InHf3F15 [R-3c], at 600 K; r2SCAN meta-GGA; lattice thermal conductivity 1.8 W/(m K); isotopically pure lattice thermal conductivity 1.8 W/(m K); lattice thermal conductivity in 100 nm grains 1.7 W/(m K); lattice thermal diffusivity 0.55 mm²/s; isochoric heat capacity 3.21 MJ/(m³ K); heat capacity weighted anharmonic linewidth percent of frequency 7.9
Ba3 Mg1 O9 Sb2 [No. 164], at T = 600 K; r2SCAN meta-GGA; lattice thermal conductivity (a) 3.0 W/(m K); lattice thermal conductivity (b) 3.0 W/(m K); lattice thermal conductivity (c) 2.6 W/(m K)
Cu4 Te4 Ti1 [No. 121], at T = 300 K; r2SCAN meta-GGA; lattice thermal conductivity 3.8 W/(m K); isotopically pure lattice thermal conductivity 3.8 W/(m K); lattice thermal conductivity in 100 nm grains 2.0 W/(m K); lattice thermal diffusivity 2.3 mm²/s; isochoric heat capacity 1.67 MJ/(m³ K); heat capacity weighted anharmonic linewidth percent of frequency 2.0
Ge1 Nb2 O6 [No. 9], at T = 300 K; r2SCAN meta-GGA; lattice thermal conductivity (a) 3.6 W/(m K); lattice thermal conductivity (b) 4.1 W/(m K); lattice thermal conductivity (c) 5.1 W/(m K)
Sc2Te3 [Fddd], at 600 K; r2SCAN+rVV10; lattice thermal conductivity (a) 1.7 W/(m K); lattice thermal conductivity (b) 1.9 W/(m K); lattice thermal conductivity (c) 1.8 W/(m K)
Mn4 O15 Sr7 [No. 14], at T = 300 K; r2SCAN+U; lattice thermal conductivity 1.7 W/(m K); isotopically pure lattice thermal conductivity 1.7 W/(m K); lattice thermal conductivity in 100 nm grains 1.5 W/(m K); lattice thermal diffusivity 0.67 mm²/s; isochoric heat capacity 2.52 MJ/(m³ K); heat capacity weighted anharmonic linewidth percent of frequency 2.7
Ca1 O6 Ru1 Sn1 [No. 163], at T = 300 K; r2SCAN meta-GGA (remark: metallic, and in good metals electrons carry most of the heat; the lattice part leaves out scattering by electrons, so may be too high); lattice thermal conductivity 4.5 W/(m K); isotopically pure lattice thermal conductivity 4.5 W/(m K); lattice thermal conductivity in 100 nm grains 3.1 W/(m K); lattice thermal diffusivity 1.8 mm²/s; isochoric heat capacity 2.44 MJ/(m³ K); heat capacity weighted anharmonic linewidth percent of frequency 2.4
Cr3 Ga1 Mg2 S8 [No. 166], at T = 300 K; r2SCAN meta-GGA; lattice thermal conductivity (a) 11 W/(m K); lattice thermal conductivity (b) 11 W/(m K); lattice thermal conductivity (c) 10 W/(m K)